Computed values

At the r²SCAN level, Ni2CuIn (space group P4/mmm) shows an energy of formation of -0.05 eV/atom.
At the r²SCAN level, BaSr3Cl8 (space group Pm-3m) shows an energy of formation of -2.85 eV/atom.
According to GGA-PBEsol, In5N2P3 (space group R3m) has an energy of formation of 0.04 eV/atom.
At the HSE level, Gd3ZrO (space group P-4m2) shows an energy of formation of -0.99 eV/atom.
At the HSE level, BaAuZnGe2 (space group I4mm) shows an energy of formation of -0.41 eV/atom.
According to DFT-LDA, La2Y2Pt2O (space group I4/mmm) has an energy of formation of -1.66 eV/atom.
According to vdW-DF-C09, MgCdO2 (space group Pmmn) (remark: doubtful: it includes the strain energy of another functional's geometry) has an energy of formation of -2.06 eV/atom.
At the DFT-LDA level, KAgPtF6 (space group P312) (remark: doubtful: it relaxed to a cell whose proportions differ from the given one's by over 8%) shows an energy of formation of -1.82 eV/atom.
At the GGA-PBEsol level, K2MoCl4Br2 (space group I4/mmm) shows an energy of formation of -1.38 eV/atom.
At the r²SCAN level, CsKBiF6 (space group P3m1) shows an energy of formation of -2.61 eV/atom.
At the r2SCAN+rVV10 level, Sn3WS2Se3 (space group P3m1) shows an energy of formation of -0.22 eV/atom.
According to OFR2, AgSn4 (space group Ccce) has an energy of formation of 0.08 eV/atom.
At the GGA-PBEsol level, Cs2AgF3 (space group Immm) shows an energy of formation of -2.01 eV/atom.
According to r2SCAN+SOC, Mg2ZnSe2Te (space group I-4m2) has an energy of formation of -1.08 eV/atom.
At the PET-MAD-S 1.6 (machine-learned potential) level, K2HgSiSSe3 (space group Cm) shows an energy of formation of -0.89 eV/atom.
According to GGA-PBEsol, CrNi5 (space group P-62m) has an energy of formation of 0.00 eV/atom.